With DFT-PBEsol, we obtain for N at the O position (N_O) in iridium oxide [P4_2/mnm] (1 out of 16) an average DOS within approximately ±0.4 eV of the Fermi level of 0.446 states/eV per atom.
Calculations on Mn at the Cu position (Mn_Cu) in CuAl2 [P-3m1] (1 out of 9) with DFT-PBEsol yield an average DOS within approximately ±0.4 eV of the Fermi level of 0.348 states/eV per atom, a spin polarization around the Fermi energy of -21.28 %, a net spin magnetisation per cell of 2.442 μB and a largest local magnetic moment (spin contribution) of 2.434 μB.